tetragonal Li2CuSn2 (I4_1/amd, no. 141), (101) surface, 8.6 Å slab by SG4 (remark: doubtful: it includes the strain energy of another functional's geometry) -> surface energy per unit area 0.83 J/m²
tetragonal Ru2ZnAl3 (P4/mmm, no. 123), (101) surface, 8.7 Å slab by HISS+SOC (remark: doubtful: it includes the strain energy of another functional's geometry) -> surface energy per unit area 2.57 J/m²